Calculated properties

compound & space group & system & method & remark & net spin magnetization integrated over the cell [μB] & largest single-site spin moment (m$_{max}$) [μB] \\
\hline
Ge3Si13 & Cm & In substituting for Si (site 6 of 13), 1 in 26 & GGA-PBE & doubtful & 0.117 & 0.012 \\
ordered WSe$_{0.25}$Te$_{1.75}$ & P3m1 & Fe substituting for W (Fe$_{\mathrm{W}}$) (site 2 of 4), 1 in 12 & rev-vdW-DF2 & - & 1.998 & 1.539 \\
beta-Ga$_{2}$O$_{3}$ & C2/m & neutral Ga-site vacancy (V$_{\mathrm{Ga}}$) (4-fold site), 30-atom cell & r²SCAN & - & 3 & 0.771 \\
Ga$_{4}$Al$_{2}$N$_{3}$P$_{3}$ & P3m1 & neutral P-site vacancy (V$_{\mathrm{P}}$) (site 2 of 3), 36-atom cell & GGA-PBEsol & doubtful & 0.123 & 0.017 \\
MoSSe & - & As substituting for S (As$_{\mathrm{S}}$) in a sheet, 25% As & GGA-PBE & doubtful & 0.002 & 0.000 \\
ordered Ga$_{0.75}$Al$_{0.25}$As & Pm & neutral As-site vacancy (V$_{\mathrm{As}}$) (site 2 of 4), 32-atom cell & WC & doubtful & 0.483 & 0.081 \\
BeZnSe$_{2}$ & I$\bar{4}$2d & Au substituting for Zn (Au$_{\mathrm{Zn}}$), 1 in 8 & GGA-PBE & doubtful & 0.221 & 0.049 \\
BiInSe3 & - & neutral In vacancy in a sheet, 35-atom cell & GGA-PBEsol & doubtful: the moment doesn't fit the electron count, so bands are partly filled on this k-mesh & 2.497 & 0.307 \\
ordered Sn$_{0.2}$Si$_{0.8}$C & P3m1 & neutral Si-site vacancy (V$_{\mathrm{Si}}$) (site 1 of 4), 30-atom cell & LDA & doubtful & 0.239 & 0.052 \\
GaAlNP & P3m1 & neutral N self-interstitial (N$_{\mathrm{i}}$), 36-atom cell & GGA-PBEsol & - & 0.992 & 0.262 \\
MgCr2O4 & I41/amd & neutral Mg vacancy, 28-atom cell & GGA-PBEsol & - & 0.000 & 2.171 \\
GaAl$_{2}$PAs$_{2}$ & Imm2 & neutral As-site vacancy (V$_{\mathrm{As}}$), 30-atom cell & PBE+D3(BJ) & doubtful: the moment doesn't fit the electron count, so bands are partly filled on this k-mesh & 0.778 & 0.110 \\